HfO₂/SiO₂ on Si₀.₇₅Ge₀.₂₅(001) pseudomorphically strained to Si, C on Si's site with added H (charge -1; 3.0 Å into the Si0.75Ge0.25 from the Si0.75Ge0.25/SiO2 interface at the channel's upper face; nearest its centre are C at 0.6 Å, H at 0.6 Å and Si at 2.1 Å) in a stack by PBEsol on HSE06 geometries (remark: atoms' shifts narrowly missed their lab check; one small model of the interface; the alloy is an ordered stand-in) → defect-induced initial-state Si 2p CLS of a single atom at 4.2 Å from the centre of the defect -0.43 eV, defect-induced initial-state Ge 2p CLS of a single atom at 4.4 Å from the centre of the defect -0.35 eV
rock-salt magnesium oxide, V_O–Ti_Mg, in its lowest form at each charge by HSE06 (remark: the supercell may bias an open shell's anisotropy; not checked against measurements) → ΔE_f (q = +1, E_F = E_VBM) at a hydrostatic volume change ΔV/V_0 = -1.5% 51 meV, ΔE_f (q = +1, E_F = E_VBM) at a hydrostatic volume change ΔV/V_0 = +1.5% -52 meV, E_f(ε) − E_f(0) for charge state q = +1 with E_F at the VBM, biaxial strain ε = -2% in the (001) plane, most favorable orientation 111 meV, E_f(ε) − E_f(0) for charge state q = +1 with E_F at the VBM, biaxial strain ε = +2% in the (001) plane, most favorable orientation -123 meV, change in defect formation energy at -1% strain under uniaxial stress along [110] for charge state +1, most favorable orientation, Fermi level at the VBM 48 meV, change in defect formation energy at +1% strain under uniaxial stress along [110] for charge state +1, most favorable orientation, Fermi level at the VBM 10 meV
amorphous In-Ga-Zn-O (In:Ga:Zn = 5:1:3), Zn atom (neighbours O at 1.98, 2.02 and 2.04 Å; H at 1.70 Å; nearest metal Zn at 2.92 Å; 1.7 Å from the defect) at an O vacancy holding one H (charge +1; as H on metal; the missing O was bonded to 2 In and 2 Zn; nearest metals In at 1.9 Å, Zn at 2.0 Å, Zn at 2.4 Å, In at 2.6 Å and Ga at 3.5 Å) by LAK ΔSCF on r²SCAN geometries (remark: not checked against measurements; a learned potential made the glass; without the cell's charged background, about 0.2 eV higher per unit of positive charge) → Zn 2p core-level binding energy shift relative to the Zn average in the defect-free film 0.76 eV
a-Ga-Zn-O (cation ratio Ga:Zn = 1:1), O atom (bonded to 1 Ga and 3 Zn; 3.62 Å from the defect) at an O vacancy (charge 0; the missing O was bonded to 2 Ga and 1 Zn; nearest metals Ga at 1.2 Å, Ga at 1.7 Å, Zn at 2.7 Å, Ga at 3.1 Å and Zn at 3.3 Å) by r2SCAN (remark: not checked against measurements; a learned potential made the glass; with the core hole its sign may differ) → initial-state contribution to the O 1s binding energy shift from the average over O atoms in the defect-free film 0.28 eV, initial-state oxygen 1s core-electron binding energy minus that of the same atom without the defect -0.18 eV
the aqueous cleavage of the Zn-Se bond of Zn(OH)(H2O)2-SeH (a cluster model of ZnSe) by HBr, 3 further explicit waters, etchant at 1 mol/L, its parts already together, a path on which the metal first binds the new group by r²SCAN-D4/SMD//B3LYP-D4 (remark: this method missed its lab check; the change with temperature is unreliable; the metal has fewer neighbors than in many solids, so may react far more easily than its film; the metal may hold too few waters; ωB97M-V's barriers on metals are below measured ones) → log10(k_Eyring/s⁻¹) per bond at 80 °C with 1 mol/L pre-associated etchant 5.1
tetragonal Al₃Ru₂ in I4/mmm, Os2Al3-type structure, in tension along [110], other stresses relaxed by PBEsol (remark: the same calculation in r2SCAN missed its lab check; in r2SCAN an instability sets in before the peak) → ideal tensile strength σ_ideal at the first Cauchy stress maximum 33.9 GPa
SiMe3(NMe2) adsorbed on amorphous Ta2O5 with 4.7 OH per nm², coverage 0.79 per nm², intact by rev-vdW-DF2//r²SCAN+rVV10 (remark: not checked against measurements; one small patch, and a learned potential made the glass; the surface is metastable, as it has a lower form; at best metastable, as a reacted form is lower in r2SCAN+rVV10) → E_ad (negative values indicate attraction to the surface) -1.08 eV
CHC* → C2* + H* on Al-precovered Al/Rh-terminated RhAl(110) (15.8 Al/nm²), 1.01 nm² cell by RPBE//rev-vdW-DF2 (remark: not checked against measurements; the surface itself rearranges; an adsorbed state may be short-lived) → ΔE of reaction with adsorbates at infinite separation 0.47 eV
interstitial C near the polar-face SiO₂/4H-SiC interfaces, model 3, 3.6 Å into the 4H-SiC from interface 2, the C face, (000-1), of 4H-SiC against SiO2, bonded to 1 C + 3 Si at charge +2, bonded to 1 C + 3 Si at charge -2 by HSE06 (remark: one site in one model; its depth differs with its charge) → net spin moment of the cell at charge -2 0.00 μ_B, C–C bond length, the shortest bond of the C atom, in charge state -2 1.561 Å, q_IAO(C), charge state -2 -0.76 e
Mo in Im-3m, B-N pair (interstitial B and interstitial N), 108-site supercell by PBEsol on rescaled r²SCAN geometries (remark: not checked against measurements; the interaction reaches far, so further shells and periodic images may matter) → binding energy E_b in the most energetically favorable arrangement identified (positive values indicate attraction) 0.418 eV
hexagonal lanthanum oxide, F_O–Al_La, charge 0, spin 1/2, on the O site with 6 La at a mean 2.73 Å, about C1 symmetry, nucleus: O with 4 La at 2.33 to 2.39 Å, 2.39 Å from the atom with the most spin by r²SCAN on HSE06 geometries (remark: the cell is far too small for this state) → ¹⁷O quadrupole coupling constant 0.82 MHz, spin-up minus spin-down electron count in the atom's Voronoi cell 0.069 electrons
a-In-Ga-O (cation ratio In:Ga = 1:5), Ga atom (bonded to 5 O at 1.88 to 2.00 Å) (the lower in coupling of 2 such), defect-free, quenched sample 4 by r2SCAN (remark: such values missed their lab check; a learned potential made the glass) → ⁷¹Ga C_Q -23.9 MHz, quadrupolar asymmetry parameter η_Q 0.50
NH₂/NH-terminated β-Si₃N₄(0001) (6.0 and 6.0 nm⁻², respectively), reaction N-SiH2(SiH3)* + NH3 → N-SiH2(NH2)* + SiH4 (co-reactant's ligand exchange; following N-H* + Si3H8 → N-SiH2(SiH3)* + SiH4; the grafted Si is bonded to one NH of the surface), 1.50 nm² cell by transition-state theory on r²SCAN+rVV10 (remark: this method missed its lab check on barriers) → log10 reaction rate (s⁻¹ per free site, from the gas, 1 Torr, 100 °C) -10.6, log10 reaction rate (s⁻¹ per free site, from the gas, 1 Torr, 200 °C) -8.2, log10 reaction rate (s⁻¹ per free site, from the gas, 1 Torr, 300 °C) -6.6, log10 reaction rate (s⁻¹ per free site, from the gas, 1 Torr, 400 °C) -5.5, base-10 logarithm of the forward reaction rate constant (s⁻¹) from the adsorbed complex at 100 °C -3.8, base-10 logarithm of the forward reaction rate constant (s⁻¹) from the adsorbed complex at 200 °C -0.6
bare α-Al₂O₃(1-102) slab, ordered monolayer of the phosphonic acid C4H11O3P (R-PO(OH)2 → RPO3H* + H*, R = butyl, H* on a surface anion), 2.74 molecules per nm², 2 per cell by rev-vdW-DF2 (remark: this kind of calculation missed its lab check; such tilts were far too large; protons moved, so the layer isn't quite the equation's product) → mean chain tilt from the substrate normal 72.5 deg
cubic TiRu in Pm-3m, dissolved Ag, rich limits set by the pure elements or spontaneous vacancies, ignoring other compounds by RPBE on r²SCAN geometries (remark: the same calculation in r2SCAN missed its lab check; this route is in doubt) → activation energy for Ru-vacancy-mediated diffusion at equilibrium under Ru-rich conditions, referenced to the most stable site 7.46 eV, equilibrium E_a for Ru-vacancy-assisted diffusion from the ground-state site, Ti-rich 4.61 eV
cubic AlMo₃ in Pm-3n, vacancy-mediated migration of zirconium, on Mo's site, paired with a vacancy of Mo by r2SCAN (remark: this method missed its lab check; an upper bound) → activation energy of diffusion at a fixed vacancy concentration 3.34 eV
interstitially dissolved C at the Σ5 (210)[001] symmetric tilt GB of fcc Cu, one C atom per 0.14 nm² of boundary, pulled along its normal at 0 K with the lateral lattice held, 30-site bicrystal 3.6 Å across at its narrowest with boundaries 12 Å apart by RPBE (remark: not checked against measurements; usually a few % past an instability) → ideal tensile strength (maximum normal stress) 13.3 GPa
interstitial hydrogen just below the silicon-terminated (021) surface of ZrSi₂, axes c < a < b, the most weakly bound atom of an adsorbed layer of 9.8 H atoms/nm² (6 per cell), with the others left on the surface, most stable site 2.58 to 5.16 Å deep by RPBE on rescaled rev-vdW-DF2 geometries (remark: the same calculation in rev-vdW-DF2 missed its lab check on pure metals) → energy relative to the H adatom 1.07 eV
gas-phase dissociative ionization e⁻ + Co(CO)(NO)(NCMe) → Co(CO)(NCMe)⁺ + NO + 2 e⁻, NCMe: acetonitrile by CCSD(T)//ωB97X-D3(BJ) (remark: not checked against measurements; a large triples correction) → E_th (thermochemical, 0 K) 7.63 eV
clean Si0.5Ge0.5(001)-2×1, band of the symmetric C-H stretch of CH3 bonded to Si (one mode per cell) at the reacting site after the step SiH3CH3(g) → SiH2CH3* + H* (at the two atoms of one dimer (bare Si and bare Si)), 2.5 nm² cell by r²SCAN+rVV10 (remark: the product may have lower forms) → ⟨d⟩ of the stretching bonds 1.094 Å, k_∥ (Cartesian, interatomic, along the bond) 30.2 eV/Å²
a-In-Zn-O (cation ratio In:Zn = 1:3), O atom (bonded to 3 In and 1 Zn; 3.30 Å from the defect) at an O vacancy (charge +2; the missing O was bonded to 2 In and 2 Zn; nearest metals In at 2.4 Å, In at 2.5 Å, Zn at 2.5 Å, Zn at 2.9 Å and Zn at 2.9 Å) by LAK on r²SCAN geometries (remark: such values missed their lab check; a learned potential made the glass) → ¹⁷O C_Q 2.64 MHz
Pt(111)/wz-Al₀.₆₇Sc₀.₃₃N(0001)/Pt(111) heterostructure under short-circuit conditions, 8 cation planes thick, ordered alloy with zigzag chains of the rarer cation, fcc Pt strained to fit the film, abrupt single-domain model, polarized from bottom to top, with one N vacancy in the outermost layer at the top interface, one per 55 Å², neutral cell by RPBE on r²SCAN+rVV10 geometries (remark: not checked against measurements) → energy of vacancy formation (uncorrected, N₂ reservoir at 0 K) 1.52 eV
amorphous silicon oxycarbide with 9% C and no H (modelled as Si42C10O64), reaction Si-C + HCl → Si-Cl + H-C of one molecule with one Si-C bond, at one 1.89 Å bond picked as typical, with the attacked Si bonded to 3 O and 1 C, and the leaving C to 4 Si at angles of 107°, 114° and 117° to the bond by PBE0-D3(BJ) on r²SCAN+rVV10 geometries (remark: the glass is a bond-switching model) → calculated HOMO–LUMO gap at Γ of the initial molecule-free cell 7.16 eV, calculated E_g (supercell, Γ, pre-reaction complex) 7.20 eV, calculated Γ-point band gap of the cell at the transition state 6.36 eV, calculated HOMO–LUMO gap of the product cell at Γ 7.17 eV
OH-terminated α-cristobalite SiO₂(101) with 4.9 single Si-OH groups per nm², band of the antisymmetric deformation of CH3 bonded to O (4 modes per cell) at the reacting site after the step O-Hf(OMe)3* + H2S → O-Hf(OMe)2(SH)* + MeOH (earlier: Hf(OMe)4 monomer binds at O-H and loses OMe as MeOH), 1.6 nm² cell by PBEsol (remark: not checked against measurements; the product may have lower forms) → IR band intensity per simulation cell (electric field along the surface normal) 8.3 km/mol